## orthorhombic Sr₃Pd₃Ag (Cmcm)
r2SCAN results
Bader volume averaged over Sr sites: 20.6 Å³
Bader volume averaged over Pd sites: 29.8 Å³
Bader volume averaged over Ag sites: 26.7 Å³

## monoclinic Rb₂Tl₃GaBr₆ (C2/m)
r2SCAN+rVV10 results
shortest Ga–Br distance: 3.12 Å
shortest Tl–Br distance: 3.26 Å
shortest Rb–Br distance: 3.34 Å